Formula & Symmetry & Case & Functional & Calculated energy band gap [eV] \\
\hline
Rb2TeO2F4 & I4/m & under uniaxial strain of -2.25% in the [100] direction & evGW@r²SCAN & 8.5 \\
C7H3F2N & P21/m & - & GW (G0W0@PBE) & 5.9 \\